{"formula": "oxygen vacancy near the a-Al₂O₃/a-SiO₂ interface", "case": "4.4 Å from interface 1 in a-Al₂O₃, coordinated by 3 Al", "xc": "HSE06", "remark": "one site in one model; shallow levels aren't counted; a lower structure may be missing", "lowest-formation-energy charge state with the Fermi level at the valence band edge of amorphous Al₂O₃ [e]": 2, "thermodynamically stable charge state for EF at the a-Al₂O₃ CBM [e]": -2}